Computed values

elementary step cyclo[C(C(C)(CH3))CCC(CH)CHCH]* -> cyclo[C(C(C)(CH3))CCC(C)CHCH]* + H* on the Ru(0001) surface | rev-vdW-DF2 | length of the breaking C-H bond in the transition state: 1.57 Å | rigid-slab imaginary frequency at the first-order saddle point, given as a positive number: 797 1/cm | net Bader charge on the adsorbate in the activated complex: -1.28 e | ZPE(TS) − ZPE(reactant state): -0.13 eV
reaction Mo((CH3)3CN)2(N(CH3)2)2* + O* → Mo((CH3)3CN)2(CH3NCH2)(N(CH3)2)* + OH* on Mo(110) precovered with 4.6 O per nm², supercell area of 1.75 nm² | rev-vdW-DF2 | length of the breaking C-H bond in the transition state: 1.51 Å | d(H–O) at the transition state for the incipient bond: 1.21 Å | rigid-slab imaginary frequency at the first-order saddle point, given as a positive number: 1342 1/cm | net Bader charge on the adsorbate in the activated complex: -2.34 e | ZPE(TS) − ZPE(reactant state): -0.16 eV
H-transfer step from adsorbed CH3C(CH2)N to the Ni(111) surface, CH3C(CH2)N* → CH3C(CH)N* + H* | rev-vdW-DF2 | length of the breaking C-H bond in the transition state: 1.72 Å | rigid-slab imaginary frequency at the first-order saddle point, given as a positive number: 833 1/cm | net Bader charge on the adsorbate in the activated complex: -0.84 e | ZPE(TS) − ZPE(reactant state): -0.16 eV
splitting of chemisorbed CH3CHCH into adsorbed CH2CHCH and a hydrogen adatom on Al-terminated RuAl(100) | rev-vdW-DF2 | length of the breaking C-H bond in the transition state: 1.47 Å | rigid-slab imaginary frequency at the first-order saddle point, given as a positive number: 1344 1/cm | net Bader charge on the adsorbate in the activated complex: -1.48 e | ZPE(TS) − ZPE(reactant state): -0.15 eV